Computed values

Pd3S (space group Cmcm), +2% biaxial strain in the (010) plane, other dimensions held / r2SCAN meta-GGA / mean distance to the nearest neighbour: 2.335 Å / shortest distance from Pd to its first shell of neighbours: 2.310 Å / longest distance from Pd to its first shell of neighbours: 2.436 Å
Cu2K2S4Zr (space group C2/m, No. 12), lattice fixed to that of K2ThCu2S4 / HSE06 hybrid DFT / mean distance to the nearest neighbour: 2.589 Å / mean distance from the Zr site to its 6 nearest neighbours: 2.651 Å
Al5MgSc4 (space group P4/mmm, No. 123), ε_biax = +3% in the (001) plane, all other strains zero / r2SCAN meta-GGA / mean distance to the nearest neighbour: 2.981 Å / shortest distance from Mg to its first shell of neighbours: 2.940 Å / longest distance from Mg to its first shell of neighbours: 3.286 Å
FePt2Mn6 (space group C2/m), on the lattice of FePt2Ni6 / r2SCAN meta-GGA / mean distance to the nearest neighbour: 2.486 Å / mean distance from the Mn site to its 12 nearest neighbours: 2.557 Å